Computed values

Calculations on FeAl2Ge (Pna21, no. 33) with DFT-r2SCAN yield a heat of formation of -0.05 eV atom⁻¹.